Calculated properties

Q: What does rev-vdW-DF2 give for (CH3)3CN adlayer on the Si-terminated WSi2(112) surface (tetragonal phase) (in-plane cell area 1.66 nm²)?
A: The Φ at 2.4 adsorbates per nm² is 3.38 eV, the average QTAIM (Bader) charge per adsorbate at 2.4 nm⁻² is -1.46 e, the Φ at 4.2 adsorbates per nm² is 3.53 eV and the average QTAIM (Bader) charge per adsorbate at 4.2 nm⁻² is -1.40 e.

Q: What does RPBE//r2SCAN+rVV10 give for initially bare Al(110), after adsorbing 2.2 N per nm² (0.90 nm² cell) (remark: a rebuilt layer, which a real surface needn't reach; r2SCAN+rVV10 missed its lab check on level shifts)?
A: The E_vac − E_F is 4.01 eV and the ΔΦ relative to the unmodified surface is -0.02 eV.